RPBE//r²SCAN+rVV10 gives the reaction Zr* + 4 F* + CO(g) → Zr vacancy + ZrF4(CO)(g) at a top Zr atom (originally bonded to 6 F) on amorphous ZrF4 (1.39 nm² cell) (remark: not checked against measurements; one site of one small amorphous model) an overall reaction energy per atom removed of 1.23 eV.